When an O atom (bonded to 1 In and 2 Ga; 2.95 Å from the defect) at an O vacancy holding one H (charge +1; as H on metal; the missing O was bonded to 2 Ga and 2 Zn; nearest metals Zn at 1.6 Å, Zn at 2.2 Å, Ga at 2.3 Å, Ga at 2.6 Å and Ga at 3.5 Å) in InGaZnO4 quenched into the amorphous state at 3 K ps⁻¹ is calculated with r2SCAN (remark: not checked against measurements; a learned potential made the glass; without the cell's charged background, about 0.2 eV higher per unit of positive charge; with the core hole its sign may differ), the O 1s BE shift (initial state only) vs. mean O BE of the defect-free film is -0.22 eV and the O 1s binding energy shift in the initial-state approximation, relative to the same atom without the defect is 0.03 eV.